Computed values

formula; symmetry; theory; volume [Å^3/atom]
Mg₂Ge₂Te₃; R3̄m; optB86b-vdW; 27.9
Sc3BSe6; P-1; r2SCAN+rVV10; 22.8
GdBi₃O₆; Cm; r2SCAN+rVV10; 16.9
NbNiC; P4/mmm; PBEsol; 11.1
TiF₄; P2₁/c; r2SCAN+rVV10; 12.4
Na₂CoAlO₄; R3̄m; r²SCAN; 9.3
layered LiVO₂; -; r2SCAN+U; 8.9
NiPd₁₁Tl₄H₃; Pmmm; r²SCAN; 14.1
Ti₂GeWN₆; P2₁/c; r²SCAN; 11.7
Ru₂CuSn; Pm; r²SCAN; 14.6
ZnGa₂SiS₆; P4̄; r2SCAN+rVV10; 20.8
Sn₃O₅Te; P2₁; r2SCAN+rVV10; 15.8